Compound  Space group  Method  Bulk modulus [GPa]
GaGd3O6  R3, No. 146  DFT (r2SCAN)  145
Ga2ZnPdCa  I-4m2, No. 119  DFT (PBEsol)  77
ZrScPSe  R3m, No. 160  PET-MAD-S 1.6 (machine-learned potential)  95
Al2Co3Ge  Cmmm, No. 65  DFT (PBEsol)  196